{"compound": "Mg5S2Se2Te", "space_group": "R3m", "method": "r2SCAN", "density [g/cm³]": 2.994, "mean distance to the nearest neighbour [Å]": 2.524, "lattice constant a [Å]": 4.197, "lattice constant c [Å]": 51.40, "mean distance from the Mg site to its 4 nearest neighbours [Å]": 2.574}